First-principles data

Task: estimate the r2SCAN+rVV10 result for the reaction Mo(CO)6 → Mo(CO)5* + CO* at a full inhibitor layer of acetylacetone (enol) (bound by Hacac → C5H7O2* + ½ H2; 2.7 per nm²), less one molecule per cell, on bare W(110) (1.48 nm² cell).
Answer: dTS(Mo–C), reacting atoms 2.72 angstrom and dTS(C–W), reacting atoms 2.24 angstrom

Q: What does r2SCAN+rVV10 give for the reaction Mo(CO)6 → Mo(CO)5* + CO* at a full inhibitor layer of HCOOH (bound by HCOOH → CHO2* + ½ H2; 7.2 per nm²) on bare Mo(110) (1.54 nm² cell) (remark: the inhibitors move aside, over an unknown barrier)?
A: The shorter reacting Mo–C bond distance at the saddle point is 2.34 angstrom and the longer of the two Mo-C distances involved in the reaction at the transition state is 2.94 angstrom.